Simulation summary

cubic BeTe(100) on tetragonal CaGeN2(001) / r2SCAN+rVV10 / work of separation per unit area 2.57 J m⁻² / shortest nearest-neighbor distance across the interface 1.65 angstrom / interface dipole barrier 3.03 eV
hexagonal Mg(0001) on tetragonal ZrH2(112), lattice match 4 / r2SCAN+rVV10 / work of separation per unit area 1.46 J m⁻² / shortest nearest-neighbor distance across the interface 2.10 angstrom / Φ(Mg) − Φ(ZrH2) 0.723 eV
orthorhombic AgCuS(110) deposited on rhombohedral NaYS2(10-14), lattice match 3 / r2SCAN+rVV10 with HSE06 band edges / VBO (AgCuS relative to NaYS2) 1.69 eV / CBO (AgCuS relative to NaYS2) -0.358 eV
cubic BaF2(110) on cubic LuNiSb(110) / r2SCAN+rVV10 / work of separation per unit area 1.17 J m⁻² / shortest nearest-neighbor distance across the interface 2.08 angstrom / interface dipole barrier -1.46 eV
cubic Gd2O3(110) deposited on cubic CsPbBr3(110) / r2SCAN+rVV10 with HSE06 band edges (remark: 4f levels left out) / VBO (Gd2O3 relative to CsPbBr3) -2.42 eV / CBO (Gd2O3 relative to CsPbBr3) 1.95 eV
tetragonal KInTe2(110) deposited on hexagonal SrIn2P2(0001) / r2SCAN+rVV10 with HSE06 band edges / VBO (KInTe2 relative to SrIn2P2) -1.25 eV / CBO (KInTe2 relative to SrIn2P2) -0.641 eV
orthorhombic DyCl3(001) deposited on orthorhombic RuAs2(010) / r2SCAN+rVV10 with HSE06 band edges (remark: 4f levels left out) / VBO (DyCl3 relative to RuAs2) -2.43 eV / CBO (DyCl3 relative to RuAs2) 1.36 eV
cubic Si(100) on hexagonal MoS2(0001) / r2SCAN+rVV10 / work of separation per unit area 0.633 J m⁻² / shortest nearest-neighbor distance across the interface 2.34 angstrom / interface dipole barrier -0.205 eV
cubic CdSe(110) on orthorhombic Al2TiO5(010) / r2SCAN+rVV10 / work of separation per unit area 0.348 J m⁻² / shortest nearest-neighbor distance across the interface 2.24 angstrom / interface dipole barrier -0.399 eV
rhombohedral RbLaSe2(10-14) deposited on cubic BaSnO3(100) / r2SCAN+rVV10 with HSE06 band edges / VBO (RbLaSe2 relative to BaSnO3) 1.68 eV / CBO (RbLaSe2 relative to BaSnO3) 1.96 eV
P-6m2 WN(10-10) on P-4m2 CdZnTe2(001) [zincblende (100)] / r2SCAN+rVV10 / shortest nearest-neighbor distance across the interface 2.19 angstrom / interface dipole barrier -0.302 eV
monolayer WSi2N4 stacked on monolayer MoTe2 / r2SCAN+rVV10 / E_b 18.9 meV Å⁻² / interface spacing 3.63 angstrom / interfacial dipole step ΔV -0.142 eV
tetragonal TiH2(101)/tetragonal GdVO4(110) / r2SCAN+rVV10 with HSE06 band edges (remark: this method failed a lab check: a barrier's change between two metals on one substrate; 4f levels left out) / Schottky barrier Φ_n 0.480 eV / Schottky barrier Φ_p 3.98 eV
hexagonal NbGe2(10-10) on tetragonal MgF2(110) / r2SCAN+rVV10 (remark: this method failed a lab check: work of separation) / work of separation per unit area 0.924 J m⁻²
Pnma NiSi(011) on P21/m V2O5(001) / r2SCAN+rVV10 / shortest nearest-neighbor distance across the interface 1.62 angstrom / interface dipole barrier -2.40 eV
Ti5Ge3 on SiGe(110) / r2SCAN with HSE06 band edges / Schottky barrier Φ_n 0.441 eV / Schottky barrier Φ_p 0.593 eV